Simulation summary

With r²SCAN, we obtain for Mg1 Pt3 Ti2 [P4/mmm] a plasma frequency of 4.88 eV, a rms Fermi velocity of 5.70 ×10⁵ m/s, a resistivity times mean free path of 12.5 ×10⁻¹⁶ Ω m², a lowest plasma frequency of 4.79 eV, a highest plasma frequency of 5.05 eV and a resistivity times mean free path along best axis of 11.9 ×10⁻¹⁶ Ω m².
Calculations on Na3 Pu1 S6 V2 [C2/m] with r²SCAN yield a sizes of spin moments (with spin-orbit coupling, Pu) of 4.08 μB, a sizes of spin moments (with spin-orbit coupling, V) of 2.05 μB and a net spin moment (with spin-orbit coupling) of 8.85 μB per formula unit.
Calculations on Ga12 Sc3 Ti1 [P4/mmm] with r²SCAN yield a plasma frequency of 5.61 eV, a rms Fermi velocity of 7.23 ×10⁵ m/s, a resistivity times mean free path of 12.6 ×10⁻¹⁶ Ω m², a lowest plasma frequency of 5.47 eV, a highest plasma frequency of 5.68 eV and a resistivity times mean free path along best axis of 12.2 ×10⁻¹⁶ Ω m².
Calculations on F6 Fr2 Na1 Ti1 [C2/m] with r²SCAN+U shifted to the HSE06 gap yield a refractive index at long wavelengths of 1.55, an electronic permittivity of 2.40, a refractive index at 589 nm of 1.56, a birefringence at long wavelengths of 0.004, a birefringence at 589 nm of 0.004 and a Abbe number of 76.
With r²SCAN+rVV10, we obtain for CsDyZnTe3 [Cmcm] an elastic constant (C44) of 7.8 GPa, an elastic constant (C55) of 18.4 GPa and an elastic constant (C66) of 15.7 GPa.
With r²SCAN+rVV10, we obtain for As2 Ba5 O1 Se1 [Cmc21] a nearest neighbours (Ba–O) of 2.43 Å, a nearest neighbours (Ba–Se) of 3.20 Å and a nearest neighbours (Ba–As) of 3.31 Å.
With r²SCAN, we obtain for V2RuRh3 [P2/m] an elastic constant (C11) of 456 GPa, an elastic constant (C12) of 157 GPa, an elastic constant (C13) of 170 GPa, an elastic constant (C22) of 474 GPa, an elastic constant (C23) of 143 GPa and an elastic constant (C33) of 479 GPa.
With r²SCAN, we obtain for Ba1 Hf1 O9 Si3 [P-6c2] an electrons per atom (filled shells, Ba 5p) of 5.9, a band centre from the valence band top (filled shells, Ba 5p) of -10.42 eV, an electrons per atom (filled shells, Hf 5d) of 1.7, a band centre from the valence band top (filled shells, Hf 5d) of -3.27 eV, an electrons per atom (filled shells, Si 3p) of 0.9 and a band centre from the valence band top (filled shells, Si 3p) of -4.29 eV.
Calculations on Rb3Mn2PaO8 [C2] with r²SCAN+U yield a volume of 17.6 Å³ per atom.
With r²SCAN+rVV10, we obtain for C14H14Mn2N2O16P2 [P-1] an electrons per atom (filled shells, N 2p) of 2.9, a band centre from the valence band top (filled shells, N 2p) of -7.55 eV, an electrons per atom (filled shells, H 1s) of 0.5, a band centre from the valence band top (filled shells, H 1s) of -8.03 eV, an electrons per atom (filled shells, Mn 3d) of 5.2 and a band centre from the valence band top (filled shells, Mn 3d) of -1.58 eV.
With r²SCAN+rVV10 shifted to the HSE06 gap, we obtain for WMoSe4 [Cmm2] a calculated onset above band gap of 0.40 eV, an onset of direct absorption at 10 per μm of 2.01 eV, a direct absorption at 589 nm of 13 per μm and an efficiency of an ideal solar cell 0.5 μm thick by direct absorption of 18.8 %.
Calculations on At1 Mo1 S1 [F-43m] with r²SCAN+rVV10 yield a mean electron effective mass of 0.54 electron masses.